Simulation summary

At the r2SCAN+rVV10 level, KHgPdCl₆ (No. 5) shows an E(VB) − E(VB−1) in the spin channel of the valence-band maximum of 0.64 eV.